First-principles data

| crystal | symmetry | theory | computed bandgap energy [eV] |
|---|---|---|---|
| CrPRu | Pnma, No. 62 | r²SCAN | 0.12 |